First-principles data

Formula; Symmetry; System; Functional; Remark; Result
Ta2VB6; R-3m, no. 166; neutral vanadium vacancy (Vac_V), supercell of 36 atoms; r²SCAN+SOC; -; near-Fermi-level density of states (DOS, window half-width ≈ 0.4 eV) 0.318 states/eV per atom
TaNbCN; P3m1, no. 156; -; r2SCAN; -; "lattice constant a 3.024 Å; lattice constant c 5.499 Å; calculated density 11.43 g/cm^3; mean nearest-neighbour (NN) spacing 2.209 Å; closest atom–atom distance 2.198 Å"
Co3NiSi8; I4/mmm, no. 139; -; PBEsol; -; "lattice constant a 5.325 Å; lattice constant c 10.63 Å"
Li2HfO3; C2/m, no. 12; (100) surface plane, 14.0 Å slab; rVV10; doubtful: it includes the strain energy of another functional's geometry; surface formation energy 0.81 J/m2
FeCo2Si6; P-3m1, no. 164; (10-10) surface plane, 13.0 Å slab; WC; doubtful: it includes the strain energy of another functional's geometry; surface formation energy 2.15 J/m2
NiAgCu2; P-3m1, no. 164; -; MACE-MPA-0 (machine-learned potential); -; "C44 33.20 GPa; isotropic Poisson ratio (VRH) 0.346; polycrystalline longitudinal sound velocity 4.345 km s⁻¹; transverse acoustic velocity v_T in polycrystalline form 2.107 km s⁻¹; Debye temperature derived from elastic moduli 296.8 K"
ordered In0.5Al0.5As0.5Sb0.5; P3m1, no. 156; -; LDA; -; near-Fermi-level density of states (DOS, window half-width ≈ 0.4 eV) 0.080 states/eV per atom
CdSnS2; R3m, no. 160; sheet, thickness 1 layer; r²SCAN+D3(BJ); -; enthalpy of formation -0.38 eV/atom
PdPtGe2; Pmn21; (100) surface, 3.6 Å film; PBEsol; -; near-Fermi-level density of states (DOS, window half-width ≈ 0.2 eV) 0.391 states/eV per atom
IrCu2Al3; Cmmm, no. 65; (100) surface plane, 6.3 Å slab; PBEsol; -; surface formation energy 1.42 J/m2
ordered TaAs0.5P0.5; P-6m2, no. 187; -; PBEsol; -; "near-Fermi-level density of states (DOS, window half-width ≈ 0.2 eV) 0.158 states/eV per atom; mean Fermi speed 3.227 10⁵ m/s; G_VRH 125.7 GPa; VRH Young's modulus 312.1 GPa; C11 288.3 GPa; C12 114.7 GPa"
HfNb3N4; Imm2, no. 44; (100) surface plane, 4.5 Å slab; PBE; -; work function φ 3.88 eV
alpha-ZrNBr; -; sheet, N = 2 layers; PBE+D3(BJ); -; cleaving energy 0.26 J/m2
B20 PtAl; -; (110) surface plane, 10.4 Å slab; PET-OMAD-S (machine-learned potential); -; surface formation energy 1.83 J/m2
PbCaTi2O6; Pmm2, no. 25; neutral oxygen vacancy (VO) (site 4 of 4), supercell of 30 atoms; PBEsol; doubtful; "net spin magnetic moment per cell 0.256 μB; largest local spin magnetic moment μ_spin 0.050 μB"
Mg2Pb; P-3m1, no. 164; (10-10) surface plane, 5.9 Å slab; PBEsol; -; calculated E_gap 0.00 eV